1. a-In-Ga-O (cation ratio In:Ga = 2:1), In atom (bonded to 6 O at 2.05 to 2.56 Å), quenched structure 5, no defects: LAK on r2SCAN geometries (remark: such values missed their lab check, which had only other elements; a learned potential made the glass) indium-115 quadrupolar coupling C_Q 247 MHz